| formula | symmetry | case | theory | remark | result |
|---|---|---|---|---|---|
| tungsten titanium vanadium oxide W2TiVO8 | Pmmm | (001) biaxial strain, ε∥ = +3%, ε⊥ = 0 | SCAN | doubtful | calculated E_gap 0.00 eV |
| diindium monoxide | Pn-3m | - | r2SCAN+D4 | - | atomic volume 21.0 Å³ per atom |
| Na4SbVAs4 | I222 | - | PBE | - | lattice constant a 6.584 angstrom; lattice constant b 6.996 angstrom; lattice parameter c 12.02 angstrom; ρ 3.385 g/cc; mean nearest-neighbour (NN) spacing 2.659 angstrom |
| indium gallium phosphide InGa2P3 | P3m1 | at 8 GPa | TASK | - | electron band mass 0.33 m_0 |